DFT results

| Formula | Symmetry | Method | Remark | Result |
|---|---|---|---|---|
| SrAgLaIn | P4mm | LAK | doubtful | average Fermi velocity 3.060 10⁵ m/s |
| In₂Sb₂S₃Se₃ | R3m, no. 160 | TM | doubtful: it includes the strain energy of another functional's geometry | ΔEf -0.43 eV atom⁻¹ |